Crystal & Symmetry & Case & Method & Remark & Result \\
\hline
MgNiO$_2$ & P4/mmm, no. 123 & - & r2SCANh & - & maximum atomic magnetic moment μ$_{max}$ 1.64 μB; magnetization 0.00 T; E(lowest non-FM order) − E(FM) -143 meV per magnetic atom \\
ordered In$_{0.5}$Ga$_{0.5}$As$_{0.5}$P$_{0.5}$ & I2$_1$2$_1$2$_1$, no. 24 & - & r2SCAN & - & B$_0$ 70 GPa \\
Mg$_2$In & P$\bar{6}$2m, no. 189 & spin-orbit: if heavy & r2SCAN & - & lowest principal resistivity ρ$_{min}$ at 300 K (phonon scattering only) 9.81 micro-ohm cm; electrical resistivity anisotropy ratio (max/min) 1.63; phonon-limited resistivity at 77 K from the Ziman formula (r2SCAN, including any spin-orbit correction) 2.60 micro-ohm cm; phonon-limited TCR at 300 K (r2SCAN, including any SOC correction) 0.350 % per K; r2SCAN Drude scattering time τ of electrons at 300 K, including any SOC correction 9.7 fs; plasma frequency ω$_p$ (r²SCAN, with any spin-orbit correction) 6.18 eV \\
ordered ZnSe$_{0.875}$S$_{0.125}$ & F$\bar{4}$3m, no. 216 & - & r2SCANh & - & low-frequency dielectric constant 9 \\
B$_3$N$_2$ & I$\bar{4}$3d, no. 220 & - & r2SCAN with independent particles and HSE06's gap, where absorption reaches 1 per μm & by direct transitions alone, 0.25 eV above the indirect gap & absorption onset (α = 1 μm⁻¹) 2.76 eV \\
Mg$_2$Ni$_9$Ge$_8$ & P$\bar{3}$1m, no. 162 & - & r2SCAN & - & density 7.59 g/cm^3; crystal binding energy relative to isolated atoms 4.28 eV per atom; N(E$_F$) 0.282 per eV per atom \\
Li$_3$Bi$_3$Te$_2$O$_{12}$ & Ia$\bar{3}$d, no. 230 & - & r2SCAN & - & ΔH$_f$ -1.5 eV per atom \\
CsLiGa2S2Cl4 & P31 & (10-11) surface & r2SCAN & - & surface energy σ 0.3 J m⁻² \\